First-principles data

When gaseous CH2FCF3 (name: 1,1,1,2-tetrafluoroethane) is calculated with G0W0@ωB97X-D3(BJ)//ωB97X-D3(BJ) (remark: not checked against measurements), the electron binding energy of occupied level 9, numbered downward from the highest with degenerate levels taken together is 20.1 eV, the electron binding energy of occupied level 10, numbered downward from the highest with degenerate levels taken together is 20.8 eV, the electron binding energy of occupied level 11, numbered downward from the highest with degenerate levels taken together is 23.1 eV, the electron binding energy of occupied level 12, numbered downward from the highest with degenerate levels taken together is 26.1 eV, the electron binding energy of occupied level 13, numbered downward from the highest with degenerate levels taken together is 38.5 eV and the electron binding energy of occupied level 14, numbered downward from the highest with degenerate levels taken together is 41.5 eV.